## cubic perovskite KTaO3
PBEsol results
ρ: 7.006 g/cc
mean nearest-neighbor separation: 2.160 Å
lattice parameter along the a axis: 3.990 Å
average nearest-neighbor distance at the 6-coordinate K site: 2.821 Å
lab value: density 7.012 g/cm³ (cubic perovskite), a = 3.99 Å (cubic perovskite)

## Cs2NaSbCl6 [P4/mmm], P4/mmm atomic arrangement with 67% mixed pairs
PBEsol results
ρ: 3.340 g/cc
mean nearest-neighbor separation: 2.861 Å

## cubic WO3, +0.8% uniaxial deformation along [001]
LDA results
ρ: 7.045 g/cc
mean nearest-neighbor separation: 1.896 Å
minimum distance from W to its nearest neighbors: 1.892 Å
longest W bond length in the first coordination shell: 1.908 Å
mean lateral strain ε_lat: -0.053 %
lab value: unstrained WO3 (P21/c): density 7.16 g/cm³ (specific gravity)

## AgLi2N [P4/mmm]
PBEsol results
ρ: 3.608 g/cc
mean nearest-neighbor separation: 1.978 Å
lattice parameter along the a axis: 3.915 Å
cell length c: 4.077 Å
average nearest-neighbor distance at the 2-coordinate Li site: 1.957 Å

## CsLiNiF6 [F-43m]
PBEsol results
ρ: 3.518 g/cc
mean nearest-neighbor separation: 2.053 Å
lattice parameter along the a axis: 8.387 Å
average nearest-neighbor distance at the 12-coordinate Li site: 2.981 Å

## ordered Sn0.75Ge0.25Se2 [P2/m]
PBE+D3(BJ) results
ρ: 5.949 g/cc
mean nearest-neighbor separation: 2.668 Å

## HfSnS4 [P-4m2]
PBEsol results
ρ: 5.651 g/cc
mean nearest-neighbor separation: 2.501 Å
lattice parameter along the a axis: 4.328 Å
cell length c: 6.673 Å
average nearest-neighbor distance at the 8-coordinate Sn site: 2.797 Å

## HfGeSi2O8 [P2/m]
PBE results
ρ: 6.282 g/cc
mean nearest-neighbor separation: 1.844 Å
lattice parameter along the a axis: 4.453 Å
b: 2.887 Å
cell length c: 8.950 Å
cell angle beta (conventional cell): 90.89 degrees

## Zn4Te3S [Cm], P1 order with 46% unlike pairs
PBEsol results
ρ: 5.525 g/cc
mean nearest-neighbor separation: 2.462 Å
lattice parameter along the a axis: 13.64 Å
b: 8.296 Å
cell length c: 9.903 Å
cell angle beta (conventional cell): 133.5 degrees

## CoZnOTe [P3m1]
PBEsol results
ρ: 6.511 g/cc
mean nearest-neighbor separation: 2.098 Å
lattice parameter along the a axis: 3.493 Å
cell length c: 6.467 Å
average nearest-neighbor distance at the 4-coordinate Te site: 2.605 Å

## ordered Sc0.5Al0.25In0.25N [Pmm2]
PBEsol results
ρ: 5.471 g/cc
mean nearest-neighbor separation: 2.168 Å
lattice parameter along the a axis: 3.138 Å
b: 4.472 Å
cell length c: 6.224 Å
average nearest-neighbor distance at the 6-coordinate Al site: 2.170 Å

## TaWMo2P4 [P-6m2]
PBEsol results
ρ: 7.946 g/cc
mean nearest-neighbor separation: 2.365 Å
lattice parameter along the a axis: 4.094 Å
cell length c: 9.798 Å
average nearest-neighbor distance at the 5-coordinate P site: 2.399 Å